Task: estimate the DFT-PBEsol result for HfSiCSn (P3m1, #156) (remark: without LO-TO splitting).
Answer: top zone-centre optical mode 857 1/cm

Q: What does PBEsol on HSE06 bands + spin-orbit coupling give for SiH (R$\bar{3}$m, #166)?
A: The electron mobility (directional average, 300 K) is 142.4 cm² V⁻¹ s⁻¹, the mobility of electrons within the basal plane at room temperature is 199.2 cm² V⁻¹ s⁻¹, the electron mobility parallel to c at room temperature is 28.68 cm² V⁻¹ s⁻¹, the Tr(μ$_h$)/3 at room temperature is 128.7 cm² V⁻¹ s⁻¹, the μ$_h$ in the basal plane at room temperature is 192.8 cm² V⁻¹ s⁻¹ and the hole mobility along the c axis at room temperature is 0.266 cm² V⁻¹ s⁻¹.

Q: What does PET-MAD-S 1.6 (machine-learned potential) give for zinc blende ZnS (uniaxially strained by -2% along [001])?
A: The E(ε) − E(0) is 1.270 meV per atom and the applied uniaxial stress (σ > 0 for tension) is -1.051 GPa.

Task: estimate the DFT (r2SCAN) result for ZnAl4Sb4S (R3m) (+1.12% shear strain between [0001] and [1-100]) (remark: without LO-TO splitting).
Answer: top zone-centre optical mode 438 1/cm